Computed values

[DFT-HSE06] sinoite (Si2N2O), C-for-N substitution neighboring N on the O site (C_{N}–N_{O}), charge -1, spin 1/2, about C1 symmetry, nucleus: Si with 1 O at 1.63 Å, 2 N at 1.73 Å and 1 C at 1.79 Å, 1.79 Å from the atom with the most spin (remark: the isotropic part lacks core polarization): ²⁹Si HFC Axx (principal value of smallest magnitude) = 31.4 MHz, intermediate-magnitude principal value of the ²⁹Si hyperfine tensor = 35.5 MHz, ²⁹Si principal hyperfine coupling constant of largest magnitude = 37.1 MHz
[RPBE//rev-vdW-DF2] reaction Cu(P(CH3)3)(Cp)* + O* → Cu(cyclo[CCHCHCHCH])(P(CH3)3)* + OH* on Cu(111): activation energy relative to the separately adsorbed reactants = 0.78 eV
[HISS] zinc-blende CdTe (F-43m), Cu on Cd's site, net spin 1 μB at charge 0 and 0 μB at charge -1 (remark: from an extrapolated curve; such values missed their lab check): E_rel (q = 0, from the q = -1 geometry) = 0.11 eV, Huang–Rhys factor in charge state 0, starting from the geometry of charge state -1 = 10
[detailed balance with unit sticking on r²SCAN+rVV10//rev-vdW-DF2] HiPr-amd adsorbed on Al-terminated Ni2Al3(10-11), HiPr-amd: N,N'-diisopropylacetamidine (remark: the same calculation in rev-vdW-DF2 missed its lab check on binding energies): log10 k_des(200 °C) in s⁻¹ = -4.8, log10 k_des(300 °C) in s⁻¹ = -0.4, log10 k_des(400 °C) in s⁻¹ = 2.7
[rev-vdW-DF2] step Ir(acac)* → Ir(CH3C(O)CHC(CH2)O)* + H* on an Ir(100) slab, acac: acetylacetonate (remark: this method puts whole depositions too far uphill): ΔEr (each adsorbed species calculated separately) = -0.50 eV
[r²SCAN ΔSCF on r²SCAN+rVV10 geometries] adsorbate-free CoSi2(111) cut to expose an intact Si-Co-Si sandwich layer, surface Co atom (bonded to 7 Si, and to Al of the adsorbate; 0.6 Å below the adsorbate-free surface's top heavy atom) beside intact adsorbed AlMeCl2, adsorption density 0.91 nm⁻² (remark: its lab check passed, but had no case like this; its calibration, in a metal, may not carry over; at best metastable, as a reacted form is lower): Co 2p3/2 core-level binding energy (CLBE, Fermi-level reference, aligned to one measured peak) = 778.70 eV
[HSE06-D3(BJ)//r²SCAN+rVV10] hydroxylated monoclinic ZrO2(-111), with 4.5 bridging OH per nm², reaction O-H* + AlMe2(OiPr) → O-AlMe(OiPr)* + CH4 (first ligand exchange), 1.33 nm² cell: calculated energy gap of the unreacted thin slab including surface states = 5.54 eV, position of the slab's highest filled level on the vacuum scale prior to the reaction step = -7.23 eV, vacuum-aligned lowest empty level of the slab before the surface reaction = -1.68 eV, calculated band gap Eg of the thin slab with surface states at the transition-state geometry = 4.55 eV, calculated electronic gap of the thin slab model with its surface states following the reaction and release of any volatile product = 5.49 eV, highest occupied orbital energy E_HOMO of the reacted slab (vacuum level at zero, any gaseous product desorbed) = -7.16 eV
[HSE06 on r²SCAN geometries] a-InZnO (In:Zn = 1:2), Zn atom (bonded to 3 O and 1 H; to 4 O without the defect; 1.73 Å from the defect) at an O vacancy with one H 3.9 Å away (charge -1; as H on metal; the missing O was bonded to 1 In and 3 Zn; the metals nearest to the vacant site are In at 1.7 Å, Zn at 1.8 Å, In at 2.4 Å, In at 2.5 Å and Zn at 3.2 Å) (remark: such values missed their lab check; a learned potential made the glass; it may ionize in a larger cell; metals trap two of the electrons, and in HSE06 such forms are almost never as stable as charge +1; includes a lasting rearrangement of the glass): QCC C_Q for Zn-67 = 19.6 MHz
[TASK] an O vacancy with added F near the interface of SiO2 on Si(001) (model 3), 0.3 Å into the Si from interface 1 (remark: one site in one model; a metastable level in HSE06; the same calculation in HSE06 missed its lab check): +1/0 CTL with respect to the VBM of Si = 0.68 eV, 0/-1 CTL with respect to the VBM of Si = 0.71 eV
[RPBE] O vacancy close to the Ge(001)/SiO2 interface, 0.5 Å into the amorphous SiO2 from interface 1, total charge 0, reaction: Si-Ge + H2 → Si-H + H-Ge (remark: one path at one site in one model; an end point may not be fully relaxed; may include a change elsewhere in the stack; more than one step, with one saddle converged; not checked against measurements): reverse activation energy = 1.41 eV
[r²SCAN-D4/SMD//B3LYP-D4] breaking of the Si-N bond by HF2⁻(aq) in SiN_x modeled as the cluster Si(OH)3-NHSiH3, 2 additional explicit water molecules, 1 M etchant, associative pathway, not the lowest path found (remark: this method missed its lab check; ωB97M-V's Si-N barriers are far below those from measured etch rates): Gibbs free energy barrier at 25 °C (largest rise from the reactants or any preceding minimum) = 52.5 kJ mol⁻¹
[harmonic transition-state theory on r²SCAN+rVV10//rev-vdW-DF2] reaction RuCp2* → Ru(cyclo[CCHCHCHCH])(Cp)* + H* on Ru(0001) precovered with 7.5 CO per nm², surface cell area 1.59 nm² (remark: the same calculation in rev-vdW-DF2 missed its lab check on clean surfaces' barriers; any barrier to entering the layer is left out; may be too fast, as any rise to the separated fragments isn't counted): common logarithm of the reaction probability per surface collision from the gas phase at 300 °C, layer blocking not included = 0.0
[RPBE//rev-vdW-DF2] elementary step N2H4(ad) → NH2NH(ad) + H(ad) on acac-modified Mo(321) (ligand density 1.8 nm⁻²), 1.67 nm² cell, acac: acetylacetonate (remark: the layer has a lower arrangement that the search missed; any barrier to entering the layer is left out): transition-state energy referenced to the vapour-phase reactant = -0.21 eV
[RPBE//rev-vdW-DF2] Al(iPr-amd)(C2H5)2 adsorbed on Al/Cu-terminated η2-CuAl(001) (axes b < c < a), iPr-amd: N,N'-diisopropylacetamidinate (remark: the same calculation in rev-vdW-DF2 missed its lab check; some starts fell apart, so it may be short-lived): energy of adsorption (negative = exothermic) = 1.27 eV, ΔE_form (ref. Al(s), CH4(g), NH3(g), H2(g)) = 11.84 eV
[r²SCAN+rVV10] short-circuited Mo(110)/Pca2_1-Hf0.5Zr0.5O2(001)/Mo(110) heterostructure, 8 cation planes thick, ordered alloy, bcc Mo strained to fit the film, abrupt single-domain model, polarization counted from cubic fluorite, with Hf in place of all the outermost cations at its top interface, polarized away from the top interface, planes counted from the interface that the polarization points away from (remark: not checked against measurements): mean Bader charge per cation in cation plane 1 = 2.44 e, mean Bader charge per cation in cation plane 2 = 2.67 e, mean Bader charge per cation in cation plane 3 = 2.67 e, mean Bader charge per cation in cation plane 4 = 2.67 e, mean Bader charge per cation in cation plane 5 = 2.67 e, mean Bader charge per cation in cation plane 6 = 2.67 e
[DD-RSH-CAM] wurtzite AlN (P63mc), Mg-for-Al substitution (Mg_{Al}) (remark: this method missed its lab check): transition level ε(0/1+) measured from the VBM = 0.56 eV, transition level ε(0/1+) measured down from the CBM = 5.83 eV
[DFT-r2SCAN] Zr_Zn-doped Zn2SnO4 (P4122) at 3.12% Zn-site occupancy, 7.7×10²⁰ cm⁻³, periodically repeated neutral dopants, site with 6 O neighbors and point symmetry 2, r2SCAN lattice constants of the pristine host, no SOC (remark: not checked against measurements; another form is close in energy, and other methods may prefer it): energy of the lowest VBM-derived level in the doped crystal relative to the undoped VBM = -0.256 eV, SW of the lowest VBM sublevel = 9 %, dopant-induced energy shift of the second-lowest-lying state split from the valence-band edge = 0.008 eV, spectral weight of the second-lowest sublevel of the split valence band edge = 78 %
[HSE06-D3(BJ)//r²SCAN+rVV10 with a CCSD(T) cluster correction] fluorine-passivated Si(100)-2×1 surface with one fluorine atom on each dimer atom, etch step (*Si)2(*SiF)Si• + SF4(g) → (*Si)2(*SiF)SiF + SF3(g) (the dangling bond taking F from SF4), 1.18 nm² surface cell (remark: this method missed its lab check on barriers; semilocal DFT tends to lower or remove radicals' barriers): Ea (from the adsorbed state) = 0.28 eV, ΔETS vs. isolated reactants = 0.23 eV, backward barrier from a reaction intermediate = 2.18 eV
[RPBE//r²SCAN+rVV10] rearranged form of bare C54-TiSi2(001), after adsorbing 7.7 Cl per nm², removal of one surface atom as SiCl4(g), 1.57 nm² cell (remark: not checked against measurements; a rebuilt layer, which a real surface needn't reach; an upper bound): E_rem, lowest value among the sites found, any ligands sourced from the surface = 0.54 eV
[DFT-HSE06] ZnInGaO4 (R3m), Mn-for-In substitution (Mn_{In}), ordered approximant, q = +1 defect with 3 unpaired e⁻ (remark: its small supercell probably lowers the symmetry): smallest eigenvalue of the on-site force-constant matrix of Mn = 20.2 eV/Å², on-site force constant of Mn along the intermediate principal axis = 24.5 eV/Å², on-site force constant of Mn along the stiffest direction = 24.6 eV/Å²
[RPBE//r²SCAN+rVV10] H-terminated Ge(111) (one H per top Ge atom) with 4.8 H per nm² replaced by Cl, 1.25 nm² surface cell (remark: r2SCAN+rVV10 missed its lab check on level shifts): vacuum potential energy step change from the unmodified surface, relative to the deep-slab potential = 1.30 eV
[DFT-r2SCAN] amorphous mixed oxide of indium, gallium and zinc in the atomic proportions 5:1:6, In atom (bonded to 4 O; 2.57 Å from the defect) at an O vacancy (charge +2; the missing O was bonded to 2 In and 2 Zn; nearest metals Zn at 2.2 Å, In at 2.2 Å, Zn at 2.6 Å, In at 2.6 Å and Ga at 3.3 Å) (remark: not checked against measurements; a learned potential made the glass; without the cell's charged background, about 0.2 eV higher per unit of positive charge; with the core hole its sign may differ): initial-state indium 1s core-electron binding energy minus its mean value in the film without defects = 0.26 eV, change in the atom's initial-state In 1s binding energy on introducing the defect = 0.35 eV
[r²SCAN+rVV10] amorphous SiO2 with 4.1 OH per nm², band of the O-H stretch of OH bonded to Si (one mode per cell) at the reacting site after the step O-H* + (O)2Hf(C5H5)(NMe2)* → (O)3Hf(C5H5)* + HNMe2 (earlier: HfCp(NMe2)3 binds at O-H and loses NMe2 as HNMe2, then the grafted group loses NMe2 as HNMe2 to another O-H), 1.5 nm² cell (remark: such values missed their lab check in r2SCAN+rVV10; one small patch, and a learned potential made the glass; the product may have lower forms): wave number (harmonic) = 3820 cm^-1, Morse-corrected vibrational frequency = 3635 cm^-1, harmonic vibrational frequency upon H-to-D isotopic substitution = 2782 cm^-1
[DFT-HSE06] monoclinic HfO2 (P21/c), Sr on Hf's site next to Ta on Hf's site, charge 0, spin 1/2, about C1 symmetry, nucleus: Ta with 7 O at 1.86 to 2.23 Å, part of the defect, 3.87 Å from the atom with the most spin (remark: transition-metal guests' couplings missed their lab check; the PAW potential made test molecules' isotropic parts too large; the isotropic part lacks core polarization; in a test radical the isotropic part was over 25% off the all-electron value): principal ¹⁸¹Ta HFCC (lowest in magnitude) = -0.13 MHz, A(¹⁸¹Ta) principal component (intermediate in magnitude) = -0.45 MHz, largest-magnitude principal value of A(¹⁸¹Ta) = -0.49 MHz